{"formula": "PbFCl-type zirconium oxysulfide", "case": "temperature: 300, carriers: holes, doping: 19", "xc": "r2SCAN", "AMSET-calculated p-type mobility at 300 K along the axis with the second-highest mobility [cm²/(V s)]": 119, "p-type conductivity at p = 10¹⁹ cm⁻³ and 300 K (AMSET) [S/cm]": 134, "hole deformation potential [eV]": 3.1, "electronic relative permittivity ε_el provided to AMSET": 9.2, "static dielectric constant ε_s (AMSET input)": 21.8, "polar phonon effective energy ħω_eff [meV]": 54}
{"formula": "Mg3P2 (magnesium phosphide)", "sg": "No. 164", "case": "temperature: 300, carriers: holes, doping: 19", "xc": "r2SCAN", "AMSET-calculated p-type mobility at 300 K along the axis with the second-highest mobility [cm²/(V s)]": 16, "Fröhlich scattering fraction for holes in the impurity-free crystal at 300 K [%]": 95, "hole POP scattering rate at 300 K (undoped crystal) [per ps]": 62.2, "hole mobility at p = 10¹⁹ cm⁻³ and 300 K (AMSET) [cm²/(V s)]": 69, "p-type conductivity at p = 10¹⁹ cm⁻³ and 300 K (AMSET) [S/cm]": 110, "dimensionless figure of merit at 300 K, optimized over hole concentration, for an assumed phonon thermal conductivity": 0.20}
{"formula": "KSbTe2", "sg": "No. 166", "case": "temperature: 300, carriers: holes, doping: 19", "xc": "r2SCAN", "AMSET-calculated p-type mobility at 300 K along the axis with the second-highest mobility [cm²/(V s)]": 10, "hole deformation potential [eV]": 2.2, "electronic relative permittivity ε_el provided to AMSET": 11.8}
{"formula": "Li2HfN2", "sg": "No. 164", "case": "temperature: 300, carriers: holes, doping: 19", "xc": "r2SCAN", "AMSET-calculated p-type mobility at 300 K along the axis with the second-highest mobility [cm²/(V s)]": 136, "Fröhlich scattering fraction for holes in the impurity-free crystal at 300 K [%]": 93, "hole mobility at p = 10¹⁹ cm⁻³ and 300 K (AMSET) [cm²/(V s)]": 87, "p-type conductivity at p = 10¹⁹ cm⁻³ and 300 K (AMSET) [S/cm]": 140, "dimensionless figure of merit at 300 K, optimized over hole concentration, for an assumed phonon thermal conductivity": 0.33, "hole deformation potential [eV]": 3.0}
{"formula": "CaIn3P3", "sg": "No. 156", "case": "temperature: 300, carriers: holes, doping: 19", "xc": "r2SCAN", "AMSET-calculated p-type mobility at 300 K along the axis with the second-highest mobility [cm²/(V s)]": 65, "Fröhlich scattering fraction for holes in the impurity-free crystal at 300 K [%]": 94, "hole POP scattering rate at 300 K (undoped crystal) [per ps]": 23.7, "hole mobility at p = 10¹⁹ cm⁻³ and 300 K (AMSET) [cm²/(V s)]": 211, "p-type conductivity at p = 10¹⁹ cm⁻³ and 300 K (AMSET) [S/cm]": 338, "hole deformation potential [eV]": 3.0}
{"formula": "Au2BrCl", "sg": "Pmma", "case": "temperature: 300, carriers: holes, doping: 19", "xc": "r2SCAN", "AMSET-calculated p-type mobility at 300 K along the axis with the second-highest mobility [cm²/(V s)]": 53, "Fröhlich scattering fraction for holes in the impurity-free crystal at 300 K [%]": 90, "hole mobility at p = 10¹⁹ cm⁻³ and 300 K (AMSET) [cm²/(V s)]": 48, "p-type conductivity at p = 10¹⁹ cm⁻³ and 300 K (AMSET) [S/cm]": 77, "hole deformation potential [eV]": 2.1, "electronic relative permittivity ε_el provided to AMSET": 5.4}